Calculated properties

## the gas-phase ligand exchange Nb((CH3)3CN)(N(CH3)2)3 + BCl3 → Nb((CH3)3CN)(N(CH3)2)2Cl + BCl2N(CH3)2
r²SCAN-D4//ωB97X-D3(BJ) results
remark: not checked against measurements
ΔH_r(T = 298 K): -165.2 kJ mol⁻¹

## Al₂Ti (space group No. 65), pair made of C in an interstitial position and an Al vacancy, vacancy on the 2d Al site, in a hole beside the vacant site, with the a axis shorter than b
RPBE results
remark: not checked against measurements; probably only metastable against splitting into two defects
defect formation energy relative to the lowest-energy C site at the Al-rich limit where a native defect becomes spontaneous: 2.15 eV
defect formation energy relative to the lowest-energy C site at the Ti-rich limit where a native defect becomes spontaneous: 1.45 eV
formation energy relative to the most stable C site, at the midpoint of the chemical potential range: 1.80 eV

## interstitially incorporated W in amorphous In₂O₃, Fermi level at the middle of the band gap
r²SCAN+rVV10 on r²SCAN geometries results
remark: not checked against measurements; a learned potential made the glass; the cell was lower at charge +4 and +5, which isn't counted
most stable charge state: 6 e

## extra oxygen atom in an interstitial position near the Al₂O₃/SiC(0001) boundary (4H polytype), Al₂O₃/4H-SiC(000-1) C-face interface 2, 0.4 Å into the amorphous Al₂O₃, neighbours 1 Al, 1 C at q = +1 and 1 Al, 1 C at q = 0
DFT-HSE06 results
remark: one site in one model
net magnetic moment (spin only) in charge state 0: 0.00 μB
shortest bond length of the O atom, to C, charge state 0: 1.425 Å
intrinsic atomic orbital charge, O atom, q = 0: -0.68 e

## α-cristobalite SiO2(101) with 4.9 single silanols per nm², band of the O-H stretch of weakly hydrogen-bonded OH bonded to Si (the higher in wavenumber of 2 such; one mode per cell) at the reacting site after the step O-MoOCl3* + NH3 → O-MoOCl2(NH2)* + HCl (earlier: MoOCl4 binds at O-H and loses Cl as HCl), 1.6 nm² cell
DFT-PBEsol results
remark: the product may have lower forms
d_avg of the bonds involved in the stretching mode: 0.978 Å

## Cl loss from adsorbed Al(CH₃)₂Cl to give Al(CH₃)₂* and Cl* on the Al/Ir termination of IrAl(110) after preadsorption of 2.9 CH₂CHCH₂/nm², cell cross-section 1.02 nm^2
harmonic transition-state theory on r²SCAN+rVV10//rev-vdW-DF2 results
remark: the same calculation in rev-vdW-DF2 missed its lab check on clean surfaces' barriers; the layer rearranges into a higher form than its reference, and a lower one may exist; may be too fast, as any rise to the separated fragments isn't counted
decadic logarithm of the forward rate coefficient in s⁻¹ at 200 °C: -1.5
decadic logarithm of the forward rate coefficient in s⁻¹ at 300 °C: 0.9
decadic logarithm of the forward rate coefficient in s⁻¹ at 400 °C: 2.6
log10 of the reactive sticking probability at 300 °C, assuming no blocking by the layer: -0.3

## a shorted capacitor of monoclinic (P21/c) HfO2 (001) between Ir(110) electrodes, 8 cation planes thick, clamped to the polar phase's lattice, twofold axis a along the polar phase's long axis, fcc Ir strained to fit the film, abrupt single-domain model
r²SCAN+rVV10 results
remark: not checked against measurements
P_z(mid-film structure) − P_z(cubic fluorite) at zero field: 0.0 μC/cm2
electric displacement D at the film center: 0.0 μC/cm2
through-thickness strain in the middle of the film relative to bulk strained to the same in-plane lattice: 0.2 %

## the reaction Ni(CO)4* → Ni(CO)3* + CO* on Ni/Si-terminated NiSi(111) precovered with 2.6 N(CH3)2 per nm², 1.16 nm² cell
harmonic transition-state theory on RPBE//rev-vdW-DF2 results
remark: the layer rearranges into a higher form than its reference, and a lower one may exist; any barrier to entering the layer is left out; may be too fast, as any rise to the separated fragments isn't counted
log10 of the reactive sticking probability at 300 °C, assuming no blocking by the layer: -24.7

## In-Ga-Zn oxide (amorphous, 1:2:1 metal atomic ratio), O atom (bonded to 1 Ga and 2 Zn; 2.74 Å from the defect) at interstitial H (charge -1; as H on metal; nearest metals Ga at 1.6 Å, In at 2.1 Å, Zn at 2.9 Å, Zn at 3.4 Å and Zn at 3.4 Å)
LAK on r²SCAN geometries results
remark: such values missed their lab check; a learned potential made the glass; usually not the lowest form at this charge; includes a lasting rearrangement of the glass
nuclear quadrupole coupling constant C_Q of ¹⁷O: 5.59 MHz

## elementary step *WBr₅ + *AlH₂ → *WBr₄ + *AlH₂Br on the W(110) surface
rev-vdW-DF2 results
remark: this method puts whole depositions too far uphill
surface reaction energy ΔE, each adsorbate in its own cell: -0.94 eV

## In-Ga-Zn oxide (amorphous, 2:1:3 metal atomic ratio), In atom (bonded to 6 O; 3.21 Å from the defect) at interstitial H (charge -1; as H on metal; nearest metals Zn at 1.7 Å, In at 1.8 Å, Zn at 2.7 Å, Zn at 2.8 Å and Zn at 3.0 Å)
HSE06 on r²SCAN geometries results
remark: such values missed their lab check, which had only other elements; a learned potential made the glass; usually not the lowest form at this charge; includes a lasting rearrangement of the glass
¹¹⁵In C_Q: 94 MHz

## α-gallium mononitride, pair made of a substitutional P impurity at the N site and H in an interstitial position, net magnetization 1 μB (q = 0), 0 μB (q = -1), metastable geometry for q = 0
HISS results
remark: one charge is never the lowest (negative U); such values missed their lab check
emission FWHM at 0 K for electron capture in charge state 0: 0.59 eV
emission linewidth at 0 K for hole capture by the -1 charge state: 0.39 eV